Computed values

At the PBEsol level, the band of the antisymmetric Mo-Cl stretch of Cl bonded to Mo (one mode per cell) at the reacting site before the step O-MoCl4* + H2O → O-MoCl3(OH)* + HCl (earlier: MoCl5 binds at O-H and loses Cl as HCl) on Q³ α-cristobalite SiO₂(101) surface (4.9 SiOH nm⁻²) (1.6 nm² cell) (remark: not checked against measurements; less sure, as it couples to atoms that were held) shows an infrared intensity (per cell, field normal to the surface) of 0.6 km/mol.
At the rev-vdW-DF2 level, the band of the Si-H stretch of SiH bonded to Ge and two Si (one mode per cell) at the reacting site after the step Si2H6(g) → Si2H5* + H* (at the two atoms of one dimer (bare Si and bare Ge)) on clean, 2×1-reconstructed (001) face of silicon (2.4 nm² cell) (remark: not checked against measurements; the product may have lower forms) shows an infrared intensity (per cell, field normal to the surface) of 9.3 km/mol.
According to rev-vdW-DF2, the band of the scissor of NH2 bonded to Si (6 modes per cell) at the reacting site after the step N-H* + MoCl5 → N-MoCl4* + HCl on β-Si₃N₄(0001) with 6.0 NH₂/nm² and 6.0 NH/nm² (1.5 nm² cell) (remark: not checked against measurements; the product may have lower forms) has an infrared intensity (per cell, field normal to the surface) of 120 km/mol.
At the r2SCAN+rVV10 level, the band of the O-H stretch of OH bonded to two Al (the higher in wavenumber of 2 such; 3 modes per cell) at the reacting site before the step O-H* + MoCl5 → O-MoCl4* + HCl on hydroxylated α-Al2O3(0001), with 15.3 bridging OH per nm² (1.4 nm² cell) (remark: not checked against measurements) shows an infrared intensity (per cell, field normal to the surface) of 36 km/mol.
According to PBEsol, the band of the Mo-O stretch of O bonded to two Hf and Mo (one mode per cell) at the reacting site after the step MoO2Cl2 → MoO2Cl* + Cl* on HfO₂(-111) (monoclinic, clean surface) (1.3 nm² cell) (remark: not checked against measurements; the product may have lower forms) has an infrared intensity (per cell, field normal to the surface) of 37 km/mol.
According to HSE06-D3(BJ), the band of the scissor of NH2 bonded to Al (6 modes per cell) at the reacting site before the step N-H* + HfCl4 → N-HfCl3* + HCl on AlN(10-10), with one NH2 on each top Al and one H on each top N (0.9 nm² cell) (remark: not checked against measurements) has an infrared intensity (per cell, field normal to the surface) of 110 km/mol.
According to rev-vdW-DF2, the band of the Ge-H stretch of GeH bonded to two Ge and Si (one mode per cell) at the reacting site after the step Si-H* + Hf(NMe2)4 → Si-Hf(NMe2)3* + HNMe2 on H:Si₀.₅Ge₀.₅(100)-2×1 with both atoms of every dimer singly H-terminated (1.2 nm² cell) (remark: not checked against measurements; one random arrangement of the alloy; the product may have lower forms) has an infrared intensity (per cell, field normal to the surface) of 20 km/mol.